DFT results

At the PET-OMAD-S (machine-learned potential) level, the (11-20) surface plane of TiNb2Ru3 [P-3m1] (film 8.8 angstroms in thickness) shows a surface energy of 2.1 J/m2.
According to HSE06 hybrid DFT, the (101) surface of IrIn2 [I4/mcm] (10.7 Å film) (remark: doubtful: it includes the strain energy of another functional's geometry) has a surface energy of 0.8 J/m2.
According to HSE06 hybrid DFT, the (101) surface of Rh2AgZn3 [P4/mmm] (11.5 Å film) (remark: doubtful: it includes the strain energy of another functional's geometry) has a surface energy of 1.7 J/m2.
At the DFT-LDA level, the (0 0 1) surface plane of MnFe2 [Fmmm] (film 17.9 angstroms in thickness) (remark: doubtful: it includes the strain energy of another functional's geometry) shows a surface energy of 3.4 J/m2.
At the vdW-DF3-opt1 level, the (0 1 0) surface plane of CsSnFBr2 [P2_1/m] (film 6.6 angstroms in thickness) (remark: doubtful: it includes the strain energy of another functional's geometry) shows a surface energy of 0.3 J/m2.
According to DFT (PBEsol), the (001) surface of CsI4 [P21/c] (5.1 Å film) has a surface energy of 0.1 J/m2.
According to vdW-DF2, the (1 0 0) surface plane of LaZn3Si [I4mm] (film 8.3 angstroms in thickness) (remark: doubtful: it includes the strain energy of another functional's geometry) has a surface energy of 1.0 J/m2.
At the PET-OMat-S (machine-learned potential) level, the (1 1 0) surface plane of RuNi4 [I4/m] (film 11.9 angstroms in thickness) shows a surface energy of 2.4 J/m2.
According to r²SCAN+SOC, the (0 1 0) surface plane of Ag3TeSe4 [Pmn2_1] (film 14.5 angstroms in thickness) (remark: doubtful: it includes the strain energy of another functional's geometry) has a surface energy of 0.1 J/m2.
According to r2SCAN meta-GGA, the (1 0 0) surface plane of cadmium diarsenide (CdAs2) [P2_1/c] (film 9.6 angstroms in thickness) has a surface energy of 0.3 J/m2.
According to DFT (PBEsol), the (1 1 0) surface plane of Mg4GaSn5 [P4/mmm] (film 4.7 angstroms in thickness) has a surface energy of 0.6 J/m2.
At the r2SCAN meta-GGA level, the (0001) surface of YAgSSe [R-3m] (10.9 Å film) shows a surface energy of 0.3 J/m2.